Simulation summary

## CoNi2CuGa6 (space group P3m1)
DFT-r2SCAN results
ΔHf: -0.29 eV per atom

## MgSnSe3 (space group Fddd)
r2SCAN+rVV10 results
ΔHf: -0.72 eV per atom

## TiGeVO6 (space group P42nm)
r2SCAN+U results
ΔHf: -2.55 eV per atom

## Li8Th3HfTe12 (space group C2)
DFT-r2SCAN results
ΔHf: -1.25 eV per atom